## CuAu-ordered GaP₀.₅As₀.₅
PBE results
theoretical smallest valence-to-conduction band gap at the same k-point: 0.805 eV
expt.: GaP0.5As0.5 (alloy, F-43m): smallest direct gap = 2.04 eV (polycrystal, 1e+17 carriers per cm³, 300 K, electroreflectance)

## ordered Hf₀.₅Ti₀.₅VO₄ (P2, #3)
rVV10 results
remark: doubtful: it includes the strain energy of another functional's geometry
formation energy per atom: -3.0 eV atom⁻¹